Computed values

## ScSbNi2O6 (R3)
PET-OMat-S (machine-learned potential) results
remark: not the ground state
volume per atom: 11.2 A^3/atom